Computed values

MgHg$_2$Zn$_2$Te$_5$ (I-4m2, tetragonal) by DFT-HSE06 -> lowest optical phonon at the zone centre (negative if imaginary) 22.47 cm⁻¹
B19 MoRh (Pmma, orthorhombic) by PET-OMAD-S (machine-learned potential) -> lowest optical phonon at the zone centre (negative if imaginary) 88.83 cm⁻¹
BaPdCuGa (R3m, rhombohedral), +3% isotropic strain within the (0001) plane by DFT-PBEsol -> lowest optical phonon at the zone centre (negative if imaginary) 44.78 cm⁻¹
Ga$_6$N$_5$As (P31m, trigonal) by PET-OMat-S (machine-learned potential) -> lowest optical phonon at the zone centre (negative if imaginary) 112.8 cm⁻¹, mean lattice thermal conductivity at 300 K 38.25 W/(m K), lattice thermal conductivity across the c axis at 300 K 36.49 W/(m K), lattice thermal conductivity along the c axis at 300 K 41.76 W/(m K), mean lattice thermal conductivity at 300 K with a single isotope of each element 39.98 W/(m K)
InAlMo$_2$O$_8$ (P-3m1, trigonal), +1% isotropic strain within the (0001) plane by DFT-PBEsol -> lowest optical phonon at the zone centre (negative if imaginary) 25.54 cm⁻¹, mean electronic relative permittivity 3.681, long-wavelength refractive index (mean over directions) 1.919, birefringence (extraordinary less ordinary index) -0.105
TiSnPtS$_6$ (R3, rhombohedral), P = 8 GPa by r²SCAN+D3(BJ) (remark: doubtful) -> lowest optical phonon at the zone centre (negative if imaginary) -68.89 cm⁻¹
VCo3 (Pm-3m) by SevenNet-0 (machine-learned potential) -> lowest optical phonon at the zone centre (negative if imaginary) 101.9 cm⁻¹
In$_3$Al$_2$P$_3$As$_2$ (R3m, rhombohedral) by DFT-PBEsol -> lowest optical phonon at the zone centre (negative if imaginary) 36.72 cm⁻¹
WPd$_3$ (I4/mmm, tetragonal) by PET-OMAD-S (machine-learned potential) -> lowest optical phonon at the zone centre (negative if imaginary) 129.6 cm⁻¹
Hf$_5$Cr (Cmmm, orthorhombic) by PET-OMat-S (machine-learned potential) -> lowest optical phonon at the zone centre (negative if imaginary) -55.55 cm⁻¹
TaW3Mo4 (Pmmm), -0.75% biaxial strain in the (100) plane by DFT-r2SCAN -> lowest optical phonon at the zone centre (negative if imaginary) 100.8 cm⁻¹
TaTi$_2$AlB (P4/mmm, tetragonal) by DFT-r2SCAN -> lowest optical phonon at the zone centre (negative if imaginary) 149.1 cm⁻¹
high-pressure clinoenstatite (MgSiO3) (C2/c), at 4 GPa by DFT-r2SCAN -> lowest optical phonon at the zone centre (negative if imaginary) 172.2 cm⁻¹
Hf3GaN2 (Immm) by DFT-PBEsol -> lowest optical phonon at the zone centre (negative if imaginary) -37.42 cm⁻¹
MnZnSi (I4/mmm, tetragonal) by DFT-PBEsol -> lowest optical phonon at the zone centre (negative if imaginary) 79.71 cm⁻¹
SnGe3S4 (Pm) by r²SCAN+rVV10 -> lowest optical phonon at the zone centre (negative if imaginary) 44.83 cm⁻¹
SbTe$_2$ (C2/m, monoclinic) by DFT (LDA) -> lowest optical phonon at the zone centre (negative if imaginary) 36.88 cm⁻¹
Mo$_3$AlGa$_2$Sb$_3$ (Fmm2, orthorhombic), -2.4% isotropic strain within the (100) plane by DFT-PBEsol -> lowest optical phonon at the zone centre (negative if imaginary) 105.5 cm⁻¹
Ru$_2$O$_3$ (diruthenium trioxide) (Immm, orthorhombic) by DFT-HSE06 -> lowest optical phonon at the zone centre (negative if imaginary) -292.1 cm⁻¹
Y$_2$SnN$_2$ (I4/mmm, tetragonal) by MACE-MPA-0 (machine-learned potential) (remark: doubtful: it relaxed to a cell whose proportions differ from the given one's by over 8%) -> lowest optical phonon at the zone centre (negative if imaginary) -81.32 cm⁻¹
Ta$_2$Co (I4/mcm, tetragonal), -1% isotropic strain within the (110) plane by DFT-PBEsol -> lowest optical phonon at the zone centre (negative if imaginary) 98.26 cm⁻¹
CsScMnCl$_6$ (P312, trigonal) by DFT-HSE06 -> lowest optical phonon at the zone centre (negative if imaginary) 44.08 cm⁻¹
RbBrF$_2$ (R-3m, rhombohedral), biaxially strained by -2.25% in the (0001) plane, cell otherwise fixed by r²SCAN+D3(BJ) -> lowest optical phonon at the zone centre (negative if imaginary) 73.74 cm⁻¹, mean electronic relative permittivity 2.186, long-wavelength refractive index (mean over directions) 1.479, birefringence (extraordinary less ordinary index) 0.208
MgBeGe$_2$P$_4$ (I-4, tetragonal), -2% isotropic strain within the (110) plane by DFT-HSE06 -> lowest optical phonon at the zone centre (negative if imaginary) 119.7 cm⁻¹
Mg$_2$Sc$_2$Pt$_3$ (R-3m, rhombohedral) by DFT-PBEsol -> lowest optical phonon at the zone centre (negative if imaginary) 68.32 cm⁻¹, resistivity from phonons at 300 K (in the basal plane) 13.88 μΩ cm, resistivity from phonons at 300 K (along c) 18.47 μΩ cm, electron-phonon coupling constant λ 0.217, electrons' mean free path at 300 K 10.71 nm
VWS₂Te₂ (P3m1, trigonal) by rVV10 -> lowest optical phonon at the zone centre (negative if imaginary) 20.21 cm⁻¹
Rh$_2$PtCoAl$_4$ (R-3m, rhombohedral) by DFT-PBEsol -> lowest optical phonon at the zone centre (negative if imaginary) 122.7 cm⁻¹
Ca2LaTaO6 (R-3), -0.8% biaxial strain in the (0001) plane by DFT-r2SCAN -> lowest optical phonon at the zone centre (negative if imaginary) 117.8 cm⁻¹, mean electronic relative permittivity 4.061, long-wavelength refractive index (mean over directions) 2.015, birefringence (extraordinary less ordinary index) -0.002
ordered WGe$_{0.5}$Si$_{1.5}$ (P4/nmm, tetragonal) by PET-OMAD-S (machine-learned potential) -> lowest optical phonon at the zone centre (negative if imaginary) 125.0 cm⁻¹
Sr2OI2 (Ibam), +1% biaxial strain in the (100) plane by r²SCAN+D4 -> lowest optical phonon at the zone centre (negative if imaginary) 47.54 cm⁻¹, mean electronic relative permittivity 3.683, long-wavelength refractive index (mean over directions) 1.919
ordered ZnSe$_{0.25}$Te$_{0.75}$ (R3m, rhombohedral) by DFT-PBEsol -> lowest optical phonon at the zone centre (negative if imaginary) 34.44 cm⁻¹
In$_5$NP$_3$As (Imm2, orthorhombic), uniaxial strain ε = -2% along [100] by GFN1-xTB (tight binding) -> lowest optical phonon at the zone centre (negative if imaginary) 23.39 cm⁻¹